ZrPtS2Se2, sheet, on the lattice of ZrSnS2Se2
functional: DFT (PBEsol)
remark: doubtful
VBM depth below vacuum: 5.78 eV

LiSbSe2, ultrathin sheet, +2% biaxial strain in its plane
functional: revTPSS
VBM depth below vacuum: 4.85 eV